amorphous InGaZnO4, O atom (bonded to 4 Zn at 1.92 to 2.07 Å), defect-free, quenched sample 3 by r²SCAN (remark: such values missed their lab check; a learned potential made the glass) → quadrupole coupling C_Q of ¹⁷O -1.98 MHz, field-gradient asymmetry η 0.50